Compound; Symmetry; Method; Result
Ni4Pd; Immm; r²SCAN + spin-orbit coupling; "magnetocrystalline anisotropy constant 0.053 MJ/m³; magnetic anisotropy energy (MAE) 0.0047 meV per magnetic atom"
Mg1 Mn3 Rh4; Pmmm; r²SCAN + spin-orbit coupling; "magnetocrystalline anisotropy constant 0.70 MJ/m³; magnetic anisotropy energy (MAE) 0.16 meV per magnetic atom"
Mn2 O5 Pb2; Pnma; r²SCAN + spin-orbit coupling; magnetocrystalline anisotropy constant 0.29 MJ/m³
Cr1 Ir6 V1; P-6m2; r²SCAN + spin-orbit coupling; "magnetocrystalline anisotropy constant 4.11 MJ/m³; magnetic anisotropy energy (MAE) 2.8 meV per magnetic atom"
Ni9 Sn1 Zn2; P4/mmm; r²SCAN + spin-orbit coupling; "magnetocrystalline anisotropy constant 0.32 MJ/m³; magnetic anisotropy energy (MAE) 0.034 meV per magnetic atom; anisotropy field 2.8 T; dimensionless magnetic hardness (κ) 2.22; theoretical (BH)_max 16 kJ/m³"
Co1 Mg2 Pd9; P4/mmm; r²SCAN + spin-orbit coupling; "magnetocrystalline anisotropy constant 0.013 MJ/m³; magnetic anisotropy energy (MAE) 0.015 meV per magnetic atom"
Zr4Co3Rh; Pm; r²SCAN + spin-orbit coupling; "magnetocrystalline anisotropy constant 0.020 MJ/m³; magnetic anisotropy energy (MAE) 0.0056 meV per magnetic atom"
Ta5Mn6Al; Immm; r²SCAN + spin-orbit coupling; "magnetocrystalline anisotropy constant 0.37 MJ/m³; magnetic anisotropy energy (MAE) 0.19 meV per magnetic atom"